Simulation summary

compound  case  method  remark  work function [eV]
Ga$_2$TeSe  neutral vacancy on the Ga sublattice (VGa) (next to 1 Ga and 3 Te) in a sheet, calculated in a cell of 36 atoms  PBEsol  doubtful  4.8